Computed values

formula	space group	system	theory	remark	lowest stable defect charge state [e]
Pb2ZrTiO6 (PZT 50/50)	R3m, rhombohedral	Ni substituting for Ti	HSE06	a charge may not be stable; the carriers may be the host's own; a further charge may be stable; this method missed its lab check	-4
Al8SbAs7	F-43m, cubic	Ir substituting for Al, an ordered alloy, on the 16e site with 3 As + 1 Sb neighbours at a mean 2.49 Å	HSE06	-	-1
yttrium aluminum garnet (Y3Al5O12)	-	Ir substituting for Y	DD-RSH-CAM	-	-2
luzonite AlGa3As4	P-43m, cubic	Au substituting for Al, an ordered alloy	HSE06	-	-2
galena (lead(II) sulfide)	-	Rh substituting for Pb	HSE06	a charge may not be stable; a further charge may be stable; this method missed its lab check	-2
rocksalt lead(II) selenide	-	Cr interstitial defect	r²SCAN+rVV10 with HSE06 band edges	a lower state may be missing; a further charge may be stable; this method missed its lab check	0.00
magnesium aluminum oxide spinel	-	Ru substituting for Mg	DD-RSH-CAM	a charge may not be stable; a further charge may be stable	-3
zincblende boron phosphide	-	Sc substituting for B	HSE06	-	0.00
AlInP2	P-4m2, tetragonal	Fe substituting for Al	r²SCAN with HSE06 band edges	a charge may not be stable; this method missed its lab check	-2